First-principles data

tetragonal ReAlPb in I4mm by r²SCAN => D_calc 13.21 g/cm3, ⟨d_NN⟩ 2.700 angstrom, cell length a 3.401 angstrom, c lattice constant 9.136 angstrom, average of the 10 shortest interatomic distances from the Pb site 2.937 angstrom
chalcopyrite AgInSe2, -1.5% [110] uniaxial strain by r2SCAN+D4 => strain energy 0.764 meV per atom, uniaxial stress (tension positive) -0.581 GPa
rhombohedral Fe2BiNbO6 in R3 by rVV10 => largest local spin magnetic moment μ_spin 3.512 μB
tetragonal Ba2AgO4 in I4/mmm by HSE => lowest zone-center optical phonon frequency (negative if imaginary) 85.94 cm^-1